DFT results

Q: What does GGA-PBEsol give for Cu4GaNbO8 in No. 119?
A: The formation energy is -1.22 eV atom⁻¹.

Task: estimate the GGA-PBE result for Mg2C2O3Se3 in No. 5.
Answer: cell volume per atom 20.6 Å³ per atom